r²SCAN-L gives Ge<sub>6</sub>Si<sub>3</sub>Sn (space group Cm, #8) (remark: doubtful: it includes the strain energy of another functional's geometry) an energy of mixing from SnGe9 and SnSi9 in the Imm2 structure of 15.22 meV/atom.